First-principles data

With RPBE//rev-vdW-DF2, we obtain for the reaction Ir(Me-amd)* + O* → Ir(CH3NC(CH3)NCH2)* + OH* on Ir(111) (Me-amd: N,N'-dimethylacetamidinate) (remark: this method puts whole depositions too far uphill) a ΔE of reaction with adsorbates at infinite separation of 0.46 eV. Calculations on the POCl + Cl⁻ channel of DEA to gaseous POCl2 with ωB97M-V//ωB97X-D3(BJ) (remark: not checked against measurements) yield a thermochemical onset at 0 K of -2.02 eV. Calculations on the jump of one solute Zn atom into a neighboring Nb vacancy in Nb (Im-3m) (2.86 Å jump with fractional vector 0.5, 0.5, 0.5) with r2SCAN (remark: not checked against measurements) yield a migration barrier of 0.79 eV. With r²SCAN+rVV10, we obtain for the 180° domain wall on (11-20) in wurtzite Al0.333Sc0.333Ga0.333N (the armchair inversion boundary, one random arrangement of 240 sites) a mean Al bond length in the bulk-like region of a domain of 1.910 angstrom, a mean Sc bond length in the bulk-like region of a domain of 2.071 angstrom, a mean Ga bond length in the bulk-like region of a domain of 1.967 angstrom, an avg. Al bond length, DW region of 1.906 angstrom, an avg. Sc bond length, DW region of 2.077 angstrom and an avg. Ga bond length, DW region of 1.963 angstrom. Calculations on the band of the symmetric N-H stretch of NH2 bonded to two Hf (4 modes per cell) on aminated monoclinic HfO2(001), with 3.8 bridging NH2 and 3.8 bridging OH per nm² (1.1 nm² surface cell) with r²SCAN+rVV10 yield a mean bond length ⟨r⟩ of the stretching bonds of 1.014 angstrom and an axial component of the bond's Cartesian interatomic force constant of 40.9 eV/Å². With r²SCAN+rVV10//rev-vdW-DF2, we obtain for C2H4 on CH3C/Rh(111) at a precoverage of 6.0 CH3C/nm² (supercell area of 1.01 nm²) (remark: the same calculation in rev-vdW-DF2 missed its lab check on clean surfaces; the slab's lower magnetic state isn't used) a chemisorption or physisorption energy (negative if bound) of -1.16 eV and a ΔE_ads relative to the clean surface (positive = weaker adsorption) of 0.33 eV. With ωB97M-V//ωB97X-D3(BJ), we obtain for the gas-phase dissociation MoO(Me-amd)⁻ → Mo(Me-amd)⁻ + O (Me-amd: N,N'-dimethylacetamidinato) (remark: not checked against measurements; a ground state's spin is unsure) a dissociation energy at 0 K of 6.96 eV. With PBEsol, we obtain for boron atoms randomly occupying silicon lattice sites in tetragonal moly disilicide (I4/mmm) (Si-site fraction 5%, overall site fraction 3.2/100) a density ρ of 6.36 g cm⁻³ and a (V − V_perfect)/V_perfect at equal number of lattice sites (uncertainty ≥ 0.5 pp) of -1.4 %. With r2SCAN, we obtain for a Ga atom (bonded to 4 O; 2.38 Å from the defect) at interstitial H (charge -1; as a hydroxyl; nearest metals Ga at 2.4 Å, Zn at 2.7 Å, In at 2.7 Å, Ga at 2.9 Å and Ga at 3.0 Å) in amorphous InGaZnO4 (remark: not checked against measurements; a learned potential made the glass; metals trap two of the electrons, and in HSE06 such forms are almost never as stable as charge +1; includes a lasting rearrangement of the glass; without the cell's charged background, about 0.2 eV higher per unit of positive charge; with the core hole its sign may differ) an initial-state Ga 1s core-level shift (CLS) from the mean Ga binding energy in the defect-free film of 0.08 eV and an initial-state ΔBE(Ga 1s) vs. the same atom without the defect of 0.00 eV. With r²SCAN + Boltzmann transport with a constant mean free path, we obtain for orthorhombic YPdZn (Pnma) (crystal structure from r2SCAN, cell edges b, a, c in order of increasing length) (remark: not checked against measurements) a relative resistivity change in a transverse magnetic field (orbital effect, averaged over three axes, B times mean free path of 100 T nm) of 2.0 %, a relative resistivity change in a transverse magnetic field (orbital effect, averaged over three axes, B times mean free path of 1000 T nm) of 49 %, a relative resistivity change from orbital motion in a longitudinal magnetic field, averaged over three axes at Bℓ = 100 T nm of 0.96 % and a relative resistivity change from orbital motion in a longitudinal magnetic field, averaged over three axes at Bℓ = 1000 T nm of 18 %. With PBE0-D3(BJ) on r²SCAN+rVV10 geometries, we obtain for the reaction Si-O + HCl → Si-Cl + H-O of one molecule with one Si-O bond in Si32C16O48H32 model of organosilicate glass (SiCOH) in which one bridge in four is CH2 (one representative site, d(Si–O) = 1.62 Å, ∠Si–O–Si = 142°, attacked Si bound to 3 O + 1 C, leaving O to 2 Si) (remark: the same calculation in r2SCAN+rVV10 missed its lab check on reaction energies; the glass is a bond-switching model; the attacked bond doesn't fully break) a ΔE_r with respect to the isolated gas molecule and the empty glass host (exothermic if < 0) of 1.45 eV. With PBEsol, we obtain for the Ba4Zr3O10 member of the Ruddlesden-Popper homologous series (stress-free, space group Cmce, the ideal Ruddlesden-Popper cell's axes a ≤ b) (remark: not checked against measurements; its symmetry isn't settled) a mean metal–anion–metal bridging angle between octahedra of 174.1 degrees and a maximum lattice angle deviation from 90° of 0.1 degrees.